Simulation summary

We ran r²SCAN on BaSi₆ON₈ in Imm2 and found that its volume is 11.9 Å³/atom.

When LiZrCl₄ in P2/m is calculated with HSE06+D3, the energy of formation is -2.02 eV/atom.

We ran r²SCAN with spin-orbit coupling on copper(I) tetraiodomercurate(II) in I-4 and found that its linear coefficient of the valence edge's spin splitting in r2SCAN is 0.08 eV Å and its valley splitting of the valence edge in r2SCAN is 0.000 meV.

We ran r²SCAN+rVV10 on YC in C2/m and found that its share of sunlight that a flat surface absorbs is 50 %, its plasmonic quality −ε1/ε2 at 633 nm is 0.30, its reflectance at 633 nm is 46 %, its transmittance of daylight through a film 10 nm thick is 51 %, its contrast of the reflectance between polarisations at 633 nm is 18 points and its mean ε2 of the transitions between bands from 800 to 2500 nm is 24.2.